{"compound": "orthorhombic Al1 Pt2", "space_group": "Pnma, #62", "system": "Sn_Al, 1 in 8", "method": "DFT (r2SCAN)", "near-Fermi-level density of states (DOS, window half-width ≈ 0.4 eV) [states/eV per atom]": 0.335}
{"compound": "monoclinic Ge1 Pt4 Si1 Zn2", "space_group": "Pm, #6", "method": "HLE17", "near-Fermi-level density of states (DOS, window half-width ≈ 0.4 eV) [states/eV per atom]": 0.326}
{"compound": "SrIn", "space_group": "C2/m", "method": "v2-sregTM", "near-Fermi-level density of states (DOS, window half-width ≈ 0.4 eV) [states/eV per atom]": 0.471}
{"compound": "orthorhombic Ag5 Se4 Sr1", "space_group": "Immm, #71", "method": "DFT (LDA)", "near-Fermi-level density of states (DOS, window half-width ≈ 0.4 eV) [states/eV per atom]": 0.402}
{"compound": "tetragonal Pd12 Sn3 Ti1", "space_group": "P4/mmm, #123", "system": "Pd_Sn^0 (site 2 of 2), 32-atom cell", "method": "DFT (LDA)", "near-Fermi-level density of states (DOS, window half-width ≈ 0.4 eV) [states/eV per atom]": 0.605}
{"compound": "monoclinic Al19 Mg1 Mo4", "space_group": "C2, #5", "system": "far pair", "method": "hybrid DFT (HSE06)", "near-Fermi-level density of states (DOS, window half-width ≈ 0.4 eV) [states/eV per atom]": 0.145}
{"compound": "tetragonal Ag1 Pt2 Sc1", "space_group": "I4/mmm, #139", "system": "Li_Ag, 1 in 8", "method": "DFT-PBEsol", "near-Fermi-level density of states (DOS, window half-width ≈ 0.4 eV) [states/eV per atom]": 0.362}
{"compound": "L21 TaCo2Al", "system": "Ca_Ta, 1 in 8", "method": "DFT-PBEsol", "near-Fermi-level density of states (DOS, window half-width ≈ 0.4 eV) [states/eV per atom]": 0.558, "spin polarisation in the vicinity of the Fermi level [%]": 13.27, "total spin moment per cell [μB]": 12.58, "highest spin magnetic moment among all atomic sites [μB]": 0.883}
{"compound": "fluorite-type PtAl2", "space_group": "Fm-3m", "system": "Zn substituting for Pt, 25% Zn", "method": "WC", "near-Fermi-level density of states (DOS, window half-width ≈ 0.4 eV) [states/eV per atom]": 0.353}
{"compound": "triclinic Sn1 Ta1 Te6 Zr1", "space_group": "P1, #1", "method": "HISS", "near-Fermi-level density of states (DOS, window half-width ≈ 0.4 eV) [states/eV per atom]": 0.289}
{"compound": "cubic La1 Li3 Nb4 O12", "space_group": "Im-3, #204", "method": "vdW-DF-C09", "near-Fermi-level density of states (DOS, window half-width ≈ 0.4 eV) [states/eV per atom]": 0.194}
{"compound": "Ca3Cu3Zn8", "space_group": "C2/m", "method": "DFT (LDA)", "near-Fermi-level density of states (DOS, window half-width ≈ 0.4 eV) [states/eV per atom]": 0.433}
{"compound": "tetragonal Al5 Ni1 Sc1", "space_group": "P4/mmm, #123", "method": "DFT (r2SCAN)", "near-Fermi-level density of states (DOS, window half-width ≈ 0.4 eV) [states/eV per atom]": 0.287}
{"compound": "tetragonal Ge1 La6 Sn1", "space_group": "P4/mmm, #123", "system": "V_La^0 (next to 8 La and 4 Sn), 32-atom cell", "method": "r2SCAN+SOC", "near-Fermi-level density of states (DOS, window half-width ≈ 0.4 eV) [states/eV per atom]": 1.129}
{"compound": "monoclinic Ag5 Al2 Au5", "space_group": "C2/m, #12", "method": "DFT-PBEsol", "near-Fermi-level density of states (DOS, window half-width ≈ 0.4 eV) [states/eV per atom]": 0.284}
{"compound": "CaPd2Sn", "space_group": "P63/mmc", "system": "neutral Ca interstitial, 32-atom cell", "method": "rev-vdW-DF2", "near-Fermi-level density of states (DOS, window half-width ≈ 0.4 eV) [states/eV per atom]": 0.461}
{"compound": "trigonal Ag5 Au3 In4", "space_group": "P3m1, #156", "system": "In_Ag^0 (next to 12 Ag), 48-atom cell", "method": "r2SCAN+SOC", "near-Fermi-level density of states (DOS, window half-width ≈ 0.4 eV) [states/eV per atom]": 0.307}
{"compound": "tetragonal Cr1 N5 Ti2 Zr2", "space_group": "I4mm, #107", "system": "V_Zr^0 (site 2 of 2), 50-atom cell", "method": "r2SCAN+rVV10", "remark": "not the ground state", "near-Fermi-level density of states (DOS, window half-width ≈ 0.4 eV) [states/eV per atom]": 0.303, "spin polarisation in the vicinity of the Fermi level [%]": 3.09, "highest spin magnetic moment among all atomic sites [μB]": 2.613}
{"compound": "tetragonal Ru1 Ti2 Zn1", "space_group": "P4/mmm, #123", "system": "V_Zn^0, 32-atom cell", "method": "DFT-PBEsol", "near-Fermi-level density of states (DOS, window half-width ≈ 0.4 eV) [states/eV per atom]": 0.662}
{"compound": "orthorhombic Ge4 Ni3 Pt3", "space_group": "Amm2, #38", "system": "V_Ge^0 (next to 4 Ni and 4 Pt), 30-atom cell", "method": "DFT-PBEsol", "near-Fermi-level density of states (DOS, window half-width ≈ 0.4 eV) [states/eV per atom]": 0.447}
{"compound": "orthorhombic Ge3 La2 Pt2 Si1", "space_group": "Amm2, #38", "method": "DFT-PBEsol", "near-Fermi-level density of states (DOS, window half-width ≈ 0.4 eV) [states/eV per atom]": 0.388, "Voigt–Reuss–Hill shear modulus [GPa]": 50.21, "modulus of elasticity (Hill average) [GPa]": 131.2, "ω_max(Γ) of the simulation cell [cm⁻¹]": 356.9, "excess enthalpy over a mechanical mixture of Cmcm LaPtGe2 and Cmcm LaPtSi2 [meV/atom]": 25.16, "νH": 0.306}
{"compound": "rhombohedral Al1 Ga3 Zn3", "space_group": "R-3, #148", "system": "He_i^0, 28-atom cell", "method": "hybrid DFT (HSE06)", "near-Fermi-level density of states (DOS, window half-width ≈ 0.4 eV) [states/eV per atom]": 0.242}
{"compound": "Ta2Si", "space_group": "Pnma", "method": "DFT (r2SCAN)", "near-Fermi-level density of states (DOS, window half-width ≈ 0.4 eV) [states/eV per atom]": 0.331}
{"compound": "cubic Ni1 Ti2", "space_group": "Fd-3m, #227", "method": "rVV10", "near-Fermi-level density of states (DOS, window half-width ≈ 0.4 eV) [states/eV per atom]": 1.478}